Simulation summary

When a surface Hf atom (bonded to 6 O, and to O of the adsorbate; 1.1 Å below the adsorbate-free surface's top heavy atom) beside intact adsorbed H2O on hydroxylated monoclinic HfO2(001) surface (7.6 bridging OH/nm²) (adsorbed at an areal density of 0.95/nm²) is calculated with PBEsol ΔSCF on r²SCAN+rVV10 geometries (remark: its lab check passed, but had no case like this; its calibration, in a metal, may not carry over; less sure for a transition metal in a compound), the Hf 4f7/2 core ionization energy (relative to the vacuum level of the surface with no adsorbate, calibrated using one experimental peak) is 21.11 eV. We ran ωB97M-V/SMD//B3LYP-D4 with no outer waters on [Co(C2H7NO)2(H2O)2]³⁺(aq) (octahedral, singlet, ligand bound by 2 alcohol OH and 2 amine N, protonated at coordinated alcohol O ×2; ligand, in any protonation state: ethanolamine) and found that its IAO-derived charge on the cobalt atom is 1.39 e, its mean intrinsic atomic orbital charge per ethanolamine ligand is 0.60 e, its mean IAO charge of the aqua ligands is 0.21 e and its IAO charge on the most positive H is 0.457 e. We ran rev-vdW-DF2 on the band of the bend of OH bonded to Al and Hf (the lower in wavenumber of 2 such; one mode per cell) at the reacting site after the step O-H* + HfCl4 → O-HfCl3* + HCl on hydroxylated α-Al2O3(1-102) (4.1 terminal OH/nm², 4.1 bridging OH/nm²) (supercell cross-section 1.2 nm²) (remark: not checked against measurements; the product may have lower forms) and found that its IR intensity per cell with the field normal to the surface is 48 km/mol. We ran RPBE on r²SCAN geometries on an P atom occupying an Ta site in amorphous Ta50C25N25 (arithmetic mean over sites) (remark: not checked against measurements; a learned potential made the glass; some hops differ from the host atom's; only 2 sites gave a value; sites were chosen for an easy hop of the host's atom) and found that its dopant–vacancy pair binding energy, adjacent Ta vacancy, positive if attractive is -0.26 eV and its Q − Q_self for the vacancy hop, with Ta as the self-diffusing atom (barrier difference less binding) is 0.15 eV. When thermal ALD of Ir on Ir(100) from Ir(cod)Cp, then O2 (doses: 10 Pa for 2 s then 100 Pa for 10 s, with 5 s purges, cod: 1,5-cyclooctadiene) is calculated with a mean-field microkinetic model on optB88-vdW//rev-vdW-DF2 (worse than guessing on published processes) (remark: this model missed its lab check; the model has no sink for the precursor's carbon, so any that stays limits growth), the T_low of the atomic layer deposition window, scanned from 50 to 400 °C is 250 °C. We ran r²SCAN ΔSCF on an O atom (of a hydroxyl; neighbours In at 2.19 Å (which has 5 O), In at 2.22 Å (6 O), In at 2.44 Å (6 O); H at 0.984 Å; 0.98 Å from the defect) at interstitial H (charge -1; as a hydroxyl; nearest metals In at 2.5 Å, In at 2.6 Å, In at 2.6 Å, In at 2.8 Å and In at 2.9 Å) in amorphous indium zinc oxide with an atomic In:Zn ratio of 5:1 (remark: a learned potential made the glass; it may ionize in a larger cell; metals trap two of the electrons, and in HSE06 such forms are almost never as stable as charge +1; without the cell's charged background, about 0.2 eV higher per unit of positive charge) and found that its ΔEB(O 1s) with respect to the pristine-film O average is 1.13 eV. When the Zr_Si–As_Si pair in alpha-quartz silica (net magnetization 1 μB (q = 0), 0 μB (q = -1)) is calculated with DFT-r2SCAN (remark: one charge is never the lowest (negative U); this method missed its lab check), the acceptor ionization energy (0/−) is 2.84 eV and the (0/−) thermodynamic transition level below the conduction band edge is 3.77 eV. We ran rev-vdW-DF2 on the elementary step *SiHCl → *SiH + *Cl on the Si/Ti-terminated (131) facet of TiSi2 (C54 structure, a < b < c) (remark: not checked against measurements) and found that its ΔrE for separately adsorbed species is -0.63 eV. When a surface Ti atom (bonded to 5 O, and to C of the adsorbate; 0.9 Å below the adsorbate-free surface's top heavy atom) beside the adsorbed product of the step AlMe3 → AlMe2* + Me* on clean rutile TiO2(110) surface (adsorbed at an areal density of 0.87/nm²) is calculated with r²SCAN+rVV10 (remark: the product may have lower forms), the min. Ti-O bond distance is 1.94 Å, the maximum Ti–O bond length is 2.40 Å and the bond length between surface Ti and adsorbate C is 2.06 Å. We ran PBEsol on r²SCAN geometries on the Ca_Mo defect in orthorhombic molybdenum mononitride (MoN) (space group Pnma) (remark: not checked against measurements; the perfect host can distort, which makes this less sure) and found that its heat of solution of calcium (references: bulk Ca and bulk Mo) is -0.06 eV. We ran DFT-r2SCAN on O diffusion along the coincident-site W(110)/TiN(111) heterointerface (N-terminated TiN) (14:13 coincidence cell, rotation angle 0.8°, TiN strained by 0.8% and -2.2%) (remark: this method missed its lab check; an idealized interface) and found that its Arrhenius activation energy for diffusion along [-111], including any point-defect formation term is 1.85 eV, its Arrhenius activation energy for diffusion along [1-12], including any point-defect formation term is 1.85 eV, its minimum activation energy over directions, referenced to bulk diffusion is 1.69 eV and its lowest grain-boundary diffusion activation energy relative to bulk, including the segregation energy is -1.09 eV. We ran r²SCAN ΔSCF on r²SCAN+rVV10 geometries on an O atom (in C5HF6O2; bonded to C, and to Zn of the surface) of reacted hexafluoroacetylacetone (enol) (split into C5HF6O2 (on Zn) and H (on O)) on ZnO(10-10) (wurtzite), fluorinated, 11.9 F per square nanometre (adsorbed at an areal density of 0.75/nm²) (remark: its lab check passed, but had no case like this; the surface is metastable, as it has a lower form; other products may be lower) and found that its O 1s core ionization energy (relative to the vacuum level of the surface with no adsorbate, calibrated using one experimental peak) is 538.27 eV, its ΔBE(O 1s) vs. the substrate peak is 1.10 eV, its O 1s initial-state shift vs. the substrate line is 0.19 eV and its O 1s core-level shift from the substrate line (final-state part only) is 0.91 eV. When N on O's site next to Sn on In's site in bixbyite In2O3 (space group Ia-3) (charge +1, spin 1/2, on the In site with 6 O at a mean 2.18 Å, about C1 symmetry, nucleus: In with 5 O at 2.16 to 2.23 Å and 1 N at 2.17 Å, 2.17 Å from the atom with the most spin) is calculated with DFT-HSE06 (remark: the isotropic part lacks core polarization), the A_iso(¹¹⁵In) is -166 MHz and the anisotropic ¹¹⁵In hyperfine interaction constant b (A∥ = a + 2b) is -0.92 MHz. We ran DFT-r2SCAN on W_Si at the Σ9 (221)[1-10] STGB in fluorite-structured CoSi2 (Γ = 1/1.27 atoms/nm²) (remark: not checked against measurements) and found that its effect of solute on work of separation, per solute atom, Rice-Wang (positive = cohesion-enhancing, negative = embrittling), ground-state solute site on either fracture surface is 0.49 eV, its ΔW_sep (solute at its lowest-energy fracture-surface site) is 0.06 J m-2 and its surface segregation energy from a substitutional site in bulk CoSi2, solute at its most stable site on either fracture surface (negative if bound) is -0.37 eV. When the reaction cyclo[CH2CH2CH2CHCHCH]* → chd* + H* on Si-terminated hexagonal MoSi2(10-11) (chd: 1,3-cyclohexadiene) is calculated with rev-vdW-DF2, the C-H bond length in the transition state (breaking bond) is 1.50 Å, the absolute value of the transition-state imaginary frequency, frozen slab is 1112 cm⁻¹, the net Bader charge on the adsorbate in the activated complex is -0.94 e and the change in forward activation energy on including zero-point energy is -0.20 eV. When the reaction H(surface) + HCl(g) → Cl(surface) + H2(g) on H-capped Ge(100)-(2×1) dimer surface, one H per dimer atom, after Cl substitution of 0.8 H per square nanometre (1.28 nm^2 surface supercell) is calculated with r²SCAN+rVV10 (remark: this method missed its lab check on metals), the cumulative average reaction energy up to this coverage, starting from zero is -0.71 eV.